Computed values

Within HSE06, N substituting for O in sapphire (Al₂O₃) (charge 0, spin 1/2, about C2 symmetry, nucleus: N with 4 Al at 1.89 to 2.02 Å, part of the defect and with the most spin) is found to have a net p spin on the atom (in its PAW sphere) of 0.525 electrons.

C substituting for Si adjacent to an interstitial Cu atom in α-quartz SiO₂ (charge +2, spin 1/2, about C1 symmetry, nucleus: O with 2 Si at 1.67 to 1.68 Å and 1 Cu at 1.94 Å, 1.94 Å from the atom with the most spin) was studied in HSE06, where its net p spin on the atom (in its PAW sphere) equals 0.016 electrons.

Within HSE06, Si substituting for Hf adjacent to a vacant Hf site in baddeleyite-type HfO₂ (charge -3, spin 1/2, about C1 symmetry, nucleus: O with 2 Hf at 2.11 to 2.21 Å, with the most spin) is found to have a net p spin on the atom (in its PAW sphere) of 0.703 electrons.